According to r2SCAN, an In atom (bonded to 5 O; 3.73 Å from the defect) at an O vacancy holding one H (charge +1; as H on metal; the missing O was bonded to 3 In and 1 Ga; nearest metals In at 2.0 Å, In at 2.2 Å, In at 2.3 Å, Ga at 2.9 Å and In at 3.7 Å) in a-In-Ga-O (cation ratio In:Ga = 3:1) (remark: such values missed their lab check, which had only other elements; a learned potential made the glass) has a ¹¹⁵In nuclear quadrupole coupling constant (C_Q) of 324 MHz and a η_Q of 0.18. At the optB86b-vdW on r²SCAN geometries level, Co diffusing by the vacancy mechanism in WSi2 (I4/mmm, tetragonal) (occupying the Si lattice site, associated with a missing Si atom) (remark: not checked against measurements; may not be converged with the cell's size; the lone guest isn't fully relaxed) shows an impurity–vacancy binding energy (positive if attractive) of -0.15 eV. At the r²SCAN+rVV10 level, the Ir(111)/Pca2_1-Hf0.5Zr0.5O2(111)/Ir(111) junction in short circuit (8 cation planes thick, ordered alloy, fcc Ir strained to fit the film, abrupt single-domain model, polarization counted from cubic fluorite, at the interface that the polarization points away from) (remark: not checked against measurements) shows a number of contacts per unit area between film Zr and electrode Ir atoms of 13.3 per nm², a length of the shortest contact between zirconium in the film and iridium in the electrode of 3.06 Å and an average length of interfacial contacts between Zr atoms of the film and Ir atoms of the electrode of 3.39 Å. According to LAK ΔSCF on r²SCAN geometries, an O atom (neighbours Zn at 1.99 Å (which has 4 O), Zn at 2.01 Å (4 O), In at 2.14 Å (5 O), In at 2.31 Å (6 O); 2.35 Å from the defect) at interstitial H (charge -1; as H on metal; nearest metals Zn at 1.5 Å, In at 2.2 Å, Zn at 2.5 Å, In at 2.6 Å and Zn at 2.8 Å) in a-In-Zn-O (cation ratio In:Zn = 1:2) (remark: not checked against measurements; a learned potential made the glass; usually not the lowest form at this charge; includes a lasting rearrangement of the glass; without the cell's charged background, about 0.2 eV higher per unit of positive charge) has a ΔBE(O 1s) relative to the O mean in the defect-free film of -0.03 eV. At the transition-state theory on r²SCAN+rVV10 level, the reaction SiH4(g) → SiH3* + H* (dissociative adsorption; SiH3 goes to the P atom and H to the Si atom) at the two atoms of one dimer (bare Si and bare P) on clean Si(001)-(2×1) surface (A = 2.36 nm² per surface cell) (remark: this method missed its lab check on barriers) shows a log rate (base 10, s⁻¹ per free site) with the gas at 1 Torr as the initial state, at 400 °C of 1.4, a log rate (base 10, s⁻¹ per free site) with the gas at 1 Torr as the initial state, at 600 °C of 1.8, a log rate (base 10, s⁻¹ per free site) with the gas at 1 Torr as the initial state, at 800 °C of 2.1 and a log rate (base 10, s⁻¹ per free site) with the gas at 1 Torr as the initial state, at 1000 °C of 2.3. At the LAK on r²SCAN geometries level, an O atom (bonded to 1 In, 1 Ga and 2 Zn; 2.78 Å from the defect) at an O vacancy (charge +2; the missing O was bonded to 1 In and 3 Zn; nearest metals In at 2.0 Å, Zn at 2.4 Å, Zn at 2.4 Å, Zn at 2.5 Å and Zn at 3.1 Å) in amorphous phase of In-Ga-Zn-O with 1:1:4 cation stoichiometry (remark: such values missed their lab check; a learned potential made the glass) shows a nuclear quadrupole coupling constant C_Q of ¹⁷O of 3.39 MHz. According to rev-vdW-DF2, ZnF + H → Zn + HF (all species adsorbed on Ir(111)) (remark: this method puts whole depositions too far uphill) has a reaction energy for separately adsorbed reactants and products of 0.82 eV. At the r²SCAN+rVV10//rev-vdW-DF2 level, the net deposition reaction Ni(PF3)4 (g) + 2 SiH2I2 (g) -> NiSi2 (s) + 4 PF3 (g) + 4 HI (g) (remark: this method missed its lab check, putting depositions too far uphill) shows a ΔE_el for the reaction of 4.02 eV, a Gibbs reaction energy at 200 °C, all gases at 1 bar each of 0.28 eV, a Gibbs reaction energy at 300 °C, all gases at 1 bar each of -0.41 eV and a Gibbs reaction energy at 400 °C, all gases at 1 bar each of -1.09 eV.